DFT results

DFT (LDA) gives ordered Sn0.5Si0.5C (No. 187) (remark: doubtful) a direction-averaged hole mass m_h (harmonic mean) of 0.571 m_0.

PBE+D3(BJ) gives MoSeTe (No. 160) a direction-averaged hole mass m_h (harmonic mean) of 1.061 m_0.

DFT-PBE predicts that a sheet of ordered W0.5Mo0.5Te2 (-0.8% biaxial strain in its plane) has a direction-averaged hole mass m_h (harmonic mean) of 0.545 m_0, a strain energy of 1.582 meV/atom and a mean in-plane 2D stress (positive = tensile) of -0.851 N/m.

PBEsol+D3 gives orthorhombic SiSe2 (Ibam) (-1.5% biaxial strain in the (001) plane) (remark: doubtful: it relaxed to a cell whose proportions differ from the given one's by over 8%) a direction-averaged hole mass m_h (harmonic mean) of 0.915 m_0, a strain energy of 1.644 meV/atom and a mean biaxial stress (tension positive) of -0.781 GPa.

DFT-PBEsol gives In2AlN3 (indium aluminum nitride) (No. 164) (+2.4% uniaxial strain along [11-20]) a direction-averaged hole mass m_h (harmonic mean) of 0.621 m_0, a strain energy of 5.040 meV/atom and an applied uniaxial stress (σ > 0 for tension) of 6.062 GPa.

DFT-PBEsol gives GaAl2P3 (I-4m2) (on the lattice of GaAl2As3) a direction-averaged hole mass m_h (harmonic mean) of 0.251 m_0, a G_Hill of 44.20 GPa, a Hill Young's modulus E_H of 102.5 GPa, a single-crystal elastic constant C11 of 115.0 GPa and a single-crystal elastic constant C12 of 7.60 GPa.

DFT-r2SCAN predicts that PbSi4C5 (No. 160) has a direction-averaged hole mass m_h (harmonic mean) of 0.618 m_0.

rev-vdW-DF2 gives MgPbO2 (magnesium lead oxide) (No. 99) (remark: doubtful) a direction-averaged hole mass m_h (harmonic mean) of 1.232 m_0.

PBE+D2 gives In2SeS (P-3m1) a direction-averaged hole mass m_h (harmonic mean) of 0.184 m_0.

DFT-PBEsol gives In2Al3NP4 (Cm) a direction-averaged hole mass m_h (harmonic mean) of 0.427 m_0.

MS2 gives ordered ZnSe0.25Te0.75 (No. 115) a direction-averaged hole mass m_h (harmonic mean) of 0.226 m_0.

DFT-PBEsol predicts that MgGeSb2 (Pna21) has a direction-averaged hole mass m_h (harmonic mean) of 0.100 m_0.